DFT results

Compound & Space group & Case & Functional & ΔE$_{f}$ [eV] \\
\hline
Nb$_{2}$Ti$_{3}$CN$_{4}$ & Cm, no. 8 & neutral v$_\text{Nb}$ (next to 2 C and 4 N), 30-atom cell, chemical potentials of the pure elements & PET-OMat-S (machine-learned potential) & 2.26 \\